Simulation summary

triclinic C8H20Cu4N2O18P4 in P-1, triclinic by r²SCAN+rVV10 → CB effective mass m_e* at 6° from the a* direction 26 m₀
Pb3(XeF2)11(PF6)6 in C2/m by r²SCAN+rVV10 → effective electron mass in the b direction 1.2 m₀, electron effective mass along a 1.2 m₀, effective electron mass along c* 2.6 m₀
orthorhombic calcium molybdenum nitride Ca3MoN4 in Pmn21, orthorhombic by DFT-r2SCAN → electron effective mass m_e* along the c direction 1.9 m₀, electron effective mass along a 2.0 m₀, effective electron mass in the b direction 3.2 m₀
Y2O2Te in I4/mmm by DFT-r2SCAN → effective mass of electrons in the (001) plane 1.1 m₀
hexagonal NH4MnBr3 in P63, hexagonal by r²SCAN+U+rVV10 → effective mass of electrons in the (001) plane 0.78 m₀, electron effective mass m_e* along the c direction 1.5 m₀
rhombohedral rubidium cerium dysprosium sulfide Rb4Ce3DyS8 in R-3m, rhombohedral by r²SCAN+rVV10 → effective mass of electrons in the (001) plane 1.0 m₀, electron effective mass m_e* along the c direction 1.0 m₀
monoclinic RbLiGeBr4 in P21/m, monoclinic by r²SCAN+rVV10 → electron effective mass along a 0.20 m₀, effective electron mass in the b direction 4.7 m₀, effective electron mass along c* 37 m₀
monoclinic CsHB2P2O9 in P21/c, monoclinic by DFT-r2SCAN → effective mass of electrons in the [101] direction 0.52 m₀, effective electron mass in the b direction 0.53 m₀, m_e* at 16° from [10−1] 0.55 m₀
Na3B5O9·H2O in Pca21 by DFT-r2SCAN → electron effective mass m_e* along the c direction 0.57 m₀, effective electron mass in the b direction 0.58 m₀, electron effective mass along a 0.61 m₀
rhombohedral CrC3N3H6S6 in R-3, rhombohedral by r²SCAN+rVV10 → effective mass of electrons in the (001) plane 1.9 m₀, electron effective mass m_e* along the c direction 2.8 m₀
orthorhombic sodium silver zinc fluoride NaAgZnF4 in Imma, orthorhombic by DFT-r2SCAN → effective electron mass in the b direction 0.52 m₀, electron effective mass m_e* along the c direction 0.55 m₀, electron effective mass along a 0.60 m₀
trigonal zinc manganese sulfide Zn3MnS4 in P3m1, trigonal by DFT-r2SCAN → effective mass of electrons in the (001) plane 4.1 m₀, electron effective mass m_e* along the c direction 5.7 m₀